DFT results

Formula	Space group	System	Method	Remark	Result
MoN	Pnma	La solute, rich limits set by the pure elements or spontaneous vacancies, ignoring other compounds	optB86b-vdW on r2SCAN geometries	the same calculation in r2SCAN missed its lab check; the perfect host can distort, which makes this less sure; this route is in doubt	activation energy for Mo-vacancy-mediated diffusion at equilibrium under Mo-rich conditions, referenced to the most stable site 3.10 eV; activation energy for Mo-vacancy-mediated diffusion at equilibrium under N-rich conditions, referenced to the most stable site 2.02 eV
Mo3Al	Pm-3n	dissolved Sc, rich limits set by the pure elements or spontaneous vacancies, ignoring other compounds	r²SCAN	this method missed its lab check; this route is in doubt	activation energy for Mo-vacancy-mediated diffusion at equilibrium under Mo-rich conditions, referenced to the most stable site 6.59 eV; activation energy for Mo-vacancy-mediated diffusion at equilibrium under Al-rich conditions, referenced to the most stable site 6.24 eV
MoP	P-6m2	In solute, rich limits set by the pure elements or spontaneous vacancies, ignoring other compounds	r²SCAN	this method missed its lab check; this route is in doubt	activation energy for Mo-vacancy-mediated diffusion at equilibrium under Mo-rich conditions, referenced to the most stable site 7.79 eV; activation energy for Mo-vacancy-mediated diffusion at equilibrium under P-rich conditions, referenced to the most stable site 4.42 eV